First-principles data

Compound  Case  Functional  Result
Cr-doped monoclinic ZrO$_2$ (P21/c) with Cr on 6.25% of cation sites and charge-compensating vacancies on 1.56% of O sites  stress-free, one quasi-random Zr30Cr2O63 cell  HSE06  average low-frequency dielectric constant at constant strain 18.9; minimum principal value of the static relative permittivity tensor at fixed strain 16.2; intermediate principal clamped static permittivity ε^S 19.4; largest principal static relative permittivity ε^S 21.1
Pca2₁ Hf$_{0.5}$Zr$_{0.5}$O$_2$ with 6.25% Pb on cation sites, compensated by vacancies on 3.12% of O sites  stress-free, one quasi-random Hf15Zr15Pb2O62 cell  LDA  average low-frequency dielectric constant at constant strain 23.8; ε$_{aa}$(0) at fixed strain, a being the long axis 21.7; ε$_{22}$^S (static) 24.5; static dielectric constant parallel to the polarization axis c at constant strain 25.1